DFT results

HSE06 on r2SCAN geometries predicts that an O atom (bonded to 2 In and 2 Zn; 3.95 Å from the defect) at interstitial H (charge -1; as a hydroxyl; nearest metals Zn at 2.4 Å, Ga at 2.5 Å, In at 2.6 Å, In at 2.7 Å and In at 2.8 Å) in amorphous In-Ga-Zn oxide (In:Ga:Zn = 5:1:3) (remark: such values missed their lab check; a learned potential made the glass; metals trap two of the electrons, and in HSE06 such forms are almost never as stable as charge +1) has a C_Q (e²qQ/h) of ¹⁷O of 3.49 MHz.